TiBa2Se4 (P2_1/m) by r2SCAN and r2SCAN+rVV10 -> highest polar LO phonon frequency 383 cm^-1
Ba2VO9P2 (C2/c) by r2SCAN+U and HSE06 -> highest polar LO phonon frequency 1142 cm^-1
SrTiB2O6 (R-3) by r2SCAN -> highest polar LO phonon frequency 1400 cm^-1
iridium pentafluoride (C2/c) by r2SCAN+rVV10 and HSE06 -> highest polar LO phonon frequency 736 cm^-1
zinc oxide (P6_3mc) by r2SCAN -> highest polar LO phonon frequency 563 cm^-1; vs experiment: ZnO (wurtzite, P63mc): zone-centre LO phonon 580 cm⁻¹ (A1, bulk)
B1 gallium nitride by r2SCAN -> highest polar LO phonon frequency 673 cm^-1; vs experiment: GaN (P63mc): zone-centre LO phonon 741 cm⁻¹ (E1, Raman)
V2Si4O11 (P-1) by r2SCAN+U and HSE06 -> highest polar LO phonon frequency 1282 cm^-1
orthorhombic bismuth chromite by r2SCAN+U and HSE06 -> highest polar LO phonon frequency 652 cm^-1
Ag3SbF12 (P-1) by PBEsol+U -> highest polar LO phonon frequency 663 cm^-1
AgZr2(PO4)3 (R-3c) by r2SCAN -> highest polar LO phonon frequency 1240 cm^-1
melilite-type Be2Nd2SiO7 by r2SCAN -> highest polar LO phonon frequency 1075 cm^-1
Zn2WO4 (C2/c) by r2SCAN+U -> highest polar LO phonon frequency 878 cm^-1
X2-erbium monosilicate by r2SCAN -> highest polar LO phonon frequency 1058 cm^-1
Ho2CF2 (P-3m1) by r2SCAN -> highest polar LO phonon frequency 596 cm^-1
epsilon-molybdenum trioxide by r2SCAN and r2SCAN+rVV10 -> highest polar LO phonon frequency 1061 cm^-1
Rb3SiF7 (P4/mbm) by r2SCAN -> highest polar LO phonon frequency 783 cm^-1
zinc borate phosphate (Cm) by r2SCAN -> highest polar LO phonon frequency 1329 cm^-1
β-zinc pyrophosphate (C2/m) by r2SCAN -> highest polar LO phonon frequency 1220 cm^-1
MnCuO2 (C2/m) by r2SCAN+U and HSE06 -> highest polar LO phonon frequency 737 cm^-1
PrBi2O4Cl (P4/mmm) by r2SCAN -> highest polar LO phonon frequency 527 cm^-1
RhF3 (Fd-3m) by r2SCAN -> highest polar LO phonon frequency 616 cm^-1
CdK4P2 (R-3m) by r2SCAN and r2SCAN+rVV10 -> highest polar LO phonon frequency 380 cm^-1
In2CaF8 (C2/m) by r2SCAN -> highest polar LO phonon frequency 628 cm^-1
ZnErAsO (P4/nmm) by r2SCAN -> highest polar LO phonon frequency 555 cm^-1
trirutile VTa2O6 by r2SCAN+U and HSE06 -> highest polar LO phonon frequency 829 cm^-1
BaSr(SeO3)2 (R-3) by r2SCAN -> highest polar LO phonon frequency 809 cm^-1
rubidium neodymium tetraphosphate (C2/c) by r2SCAN -> highest polar LO phonon frequency 1350 cm^-1
CaAg6F8 (R-3) by r2SCAN -> highest polar LO phonon frequency 375 cm^-1
Gd2Zr2O7 (Fd-3m) by r2SCAN and HSE06 -> highest polar LO phonon frequency 691 cm^-1
KMnCO3F (P-6c2) by r2SCAN+U and HSE06 -> highest polar LO phonon frequency 1542 cm^-1
hexagonal lithium antimonide (P6_3/mmc) by r2SCAN -> highest polar LO phonon frequency 410 cm^-1
ZrMgN2 (I4_1/amd) by r2SCAN -> highest polar LO phonon frequency 717 cm^-1